[r2SCAN+rVV10] SrHfO₃(010) [Pnma]/AlInP₂(100) [P4̄m2] [zincblende (110)], fit 4: work of separation = 1.34 J/m², shortest distance across = 1.76 Å, interface dipole = -2.61 eV
[r2SCAN+rVV10] Fm-3m LiI(100) on P-62m SrP(10-10), fit 2: work of separation = 0.883 J/m², shortest distance across = 2.35 Å, interface dipole = 0.529 eV
[r2SCAN+rVV10] Ti(101̄0) [P6₃/mmc]/CuAlO₂(011̄2) [R3̄m] (remark: this method failed a lab check: work of separation): work of separation = 2.44 J/m²
[r2SCAN+rVV10] SnSe₂(0001) [P3̄m1]/RbAgO(100) [I4/mmm]: work of separation = 0.206 J/m², shortest distance across = 3.40 Å, interface dipole = 2.21 eV